Hg2SSe (P3m1) by PET-OMAD-S (machine-learned potential) → Hill shear modulus 13.66 GPa, VRH-averaged elastic modulus E 37.76 GPa, C11 71.87 GPa, C12 47.49 GPa, C13 39.45 GPa, C33 85.41 GPa
MgSn2Br6 (P-31m) by PET-MAD-S 1.6+D3(BJ) (machine-learned potential) → Hill shear modulus 12.09 GPa, VRH-averaged elastic modulus E 32.30 GPa, C11 44.94 GPa, C12 25.00 GPa, C13 27.63 GPa, C33 45.02 GPa
trigonal SnSi2Ge3 (P3m1) by SevenNet-l3i5 (machine-learned potential) → Hill shear modulus 28.45 GPa, VRH-averaged elastic modulus E 74.70 GPa, C11 107.1 GPa, C12 48.57 GPa, C13 44.06 GPa, C33 110.5 GPa
rhombohedral Zr3Si3N8 (R3) by PET-OMat-S (machine-learned potential) → Hill shear modulus 73.29 GPa, VRH-averaged elastic modulus E 188.7 GPa, C11 214.1 GPa, C12 88.72 GPa, C13 104.1 GPa, C33 350.8 GPa